DFT results

According to PBEsol, Li5PS4Cl2 (Amm2) (-1.5% uniaxial strain along [010]) has a hole mass (harmonic mean over directions) of 1.236 m_e, an energy relative to the unstrained cell of 0.576 meV/atom and a uniaxial stress, positive in tension of -0.602 GPa. According to r2SCAN+rVV10, C₇H₅Br₂NO₂ (P1̄) (-2% axial strain in the [001] direction) has a hole mass (harmonic mean over directions) of 2.627 m_e, an energy relative to the unstrained cell of 0.112 meV/atom and a uniaxial stress, positive in tension of -0.141 GPa. According to HSE06, BaHfO₈Sb₂ (C2/m) ((001) in-plane biaxial strain of +1.5%) (remark: doubtful) has a hole mass (harmonic mean over directions) of 4.274 m_e. According to r2SCAN+rVV10, ordered Hf₀.₅Ti₀.₅S₁.₅Se₀.₅ (Cm) has a hole mass (harmonic mean over directions) of 0.251 m_e. At the rVV10 level, C10H12O8 (P-1) (at 4 GPa) (remark: doubtful: the cell isn't fully relaxed) shows a hole mass (harmonic mean over directions) of 3.518 m_e. According to PBEsol, Br₆CdSbTl (P312) has a hole mass (harmonic mean over directions) of 1.895 m_e, a shear modulus (Hill average) of 5.43 GPa, a Young's modulus (Hill average) of 14.66 GPa, an elastic constant C11 of 30.16 GPa and an elastic constant C12 of 17.91 GPa. At the PBEsol level, Ca₃O₁₄Sc₃Si₂Ta (P321) (remark: doubtful) shows a hole mass (harmonic mean over directions) of 3.843 m_e. According to r2SCAN+rVV10+SOC, SiH3F2NOS (P-1) (at 0.5 GPa) (remark: doubtful) has a hole mass (harmonic mean over directions) of 4.283 m_e.